First-principles data

We ran HSEsol on ZrFeRhGa (space group F4̄3m) (under biaxial strain of +1.5% in the (001) plane) (remark: doubtful) and found that its calculated energy gap is 0.65 eV.

We ran HSEsol on V₆WO₁₂ (space group R3̄) (remark: doubtful) and found that its calculated energy gap is 1.54 eV.